First-principles data

With HSE06, we obtain for SrPt2ZnGe (100) [I-4m2] (d_slab = 6.5 Å) (remark: doubtful: it includes the strain energy of another functional's geometry) a specific surface energy of 0.95 J/m2. With r²SCAN, we obtain for the (11-20) surface of V2GaC [P63/mmc] (4.4 Å film) a specific surface energy of 2.55 J/m2. With PBEsol, we obtain for Rh2O3(II)-type Ga2O3 (100) (d_slab = 11.0 Å) a specific surface energy of 1.24 J/m2. Calculations on Sc4HfN4 (10-11) [R-3m] (d_slab = 8.2 Å) with PBEsol yield a specific surface energy of 2.49 J/m2.